At the DFT-LDA level, a sheet of BiSbSTe2 (remark: doubtful) shows an ionization energy of 6.3 eV.

At the rev-vdW-DF2 level, hexagonal ScAu3 [No. 194] (remark: doubtful: it includes the strain energy of another functional's geometry) shows an energy of formation of -0.6 eV/atom.